[PBEsol] cubic KFeO₃ (space group #221), 120° spin spiral (remark: doubtful): energy relative to the parallel start = 204.3 meV per Fe atom